Calculated properties

| Crystal | Symmetry | Case | Functional | Remark | Result | measured |
|---|---|---|---|---|---|---|
| Na3Mg6Al(PO4)6 | R-3c | - | HSE06, on the structure from r2SCAN | - | high-frequency dielectric constant (HSE06) 2.65 | - |
| rock-salt SrPo | - | temperature: 300, bands: hse06, carriers: electrons, doping: 19 | AMSET without the carriers' screening of phonons (r2SCAN's bands fitted to HSE06's, with spin-orbit coupling) | - | μn at 300 K from AMSET 46 cm² V⁻¹ s⁻¹; electron mobility μe at 300 K along the second-highest-mobility axis (AMSET) 46 cm² V⁻¹ s⁻¹; POP share of the total electron scattering rate at 300 K (pure crystal) 99 %; intrinsic electron–polar-phonon scattering rate at 300 K 112.7 per ps; μe (n = 10¹⁹ cm⁻³, 300 K, AMSET) 39 cm² V⁻¹ s⁻¹; electrical conductivity at an electron concentration of 10¹⁹ cm⁻³ and 300 K (AMSET) 62 S/cm | - |
| Sc2Zn2O | Fd-3m | (110) surface | r2SCAN+rVV10 | perhaps lowered by a distortion | γ_surf 0.90 J m-2 | - |
| wurtzite GaAs(10-10) slab | - | - | DFT-r2SCAN | - | VBM depth below vacuum 5.09 eV | GaAs (F-43m): ionisation energy = 5.56 eV |
| Ni3SrSb2As | P4_2/mmc | - | DFT-r2SCAN | - | theoretical density 6.32 g/cm3; energy above the convex hull of competing phases 169 meV atom⁻¹; cohesive energy Ec 3.78 eV/atom; Fermi-level density of states 0.54 per eV per atom | - |
| Co3Mn | Fm-3m | - | DFT-r2SCAN | - | compression modulus 186 GPa | - |
| FeSn2SbO8 | Cmmm | (100) surface | r2SCAN+U | - | γ_surf 1.26 J m-2 | - |
| PtSe2 | P-3m1 | temperature: 300 | Boltzmann equation in PET-MAD, on a structure that the potential relaxed and DFT didn't | - | Tr(κL)/3 at 300 K (BTE, ML interatomic potential) 35.63 W/(m·K); lattice thermal conductivity along the most conductive direction at 300 K from the Boltzmann transport equation with a machine-learned potential 52.17 W/(m·K); lowest directional lattice thermal conductivity at 300 K from the Boltzmann transport equation with a machine-learning interatomic potential 2.56 W/(m·K); ratio of maximum to minimum directional lattice thermal conductivity at 300 K from the Boltzmann transport equation with a machine learning interatomic potential 20.36; orientation-averaged phonon thermal conductivity at 300 K excluding phonon-isotope scattering (BTE with MLIP force constants) 37.23 W/(m·K); mode-averaged relative phonon linewidth ⟨Γ/ω⟩ (MLFF + BTE, 300 K) 0.35 % | - |
| TiMgLi2O4 | Pmn2_1 | - | DFT-r2SCAN | - | heat of formation -2.85 eV/atom | - |
| InGePS | P6_3mc | - | r2SCAN+rVV10 | - | mean atomic volume 24.1 A^3/atom | - |
| W2InKO8 | P-3m1 | - | DFT-r2SCAN | - | electronic dielectric constant 2.82; min ω_opt(Γ) 42 cm^-1; top of the phonon spectrum at Γ with the LO–TO correction applied 1018 cm^-1 | - |
| LiMgTi2TaC2O3 | R3m | - | r2SCAN with the coupling to phonons | - | linear specific heat coefficient at the r2SCAN level 4.69 mJ/(mol K²) | - |
| VZrHfTe2 | I4mm | - | r2SCAN+D4 | - | maximum local moment m_max 1.85 μ_B; net magnetization 0.00 T; spin polarization ratio at the Fermi energy (absolute value) 0.00 %; energetic preference for ferromagnetism over the lowest-lying alternative ordering -11.2 meV per magnetic atom | - |
| VIrK2O6 | Fm-3m | - | DFT-r2SCAN | - | magnetic moment 0.18 μB/atom | - |
| InWO4 | Cmmm | - | HSE06, on the structure from r2SCAN+U | - | electronic dielectric constant 4.77 | - |
| Ni2Ir2Pt | I4/mmm | - | DFT-r2SCAN | - | mean atomic volume 13.1 A^3/atom | - |